monoclinic SiPN (space group Pm) / HSEsol / formation energy -0.7 eV/atom
rhombohedral TaRe2B6 (space group R-3m) / r2SCAN / formation energy -0.5 eV/atom
Mg5PbBi2 (space group I-4m2) / r2SCAN / formation energy -0.3 eV/atom
hexagonal Ni2Ga (space group P63/mmc) / r2SCAN / formation energy -0.3 eV/atom